DFT results

compound & symmetry & theory & optical permittivity ε$_{opt}$ & observed \\
\hline
zinc-blende InSb & F-43m & HSE06+D3 & 13.1 & electronic permittivity = 15.68 (cubic) \\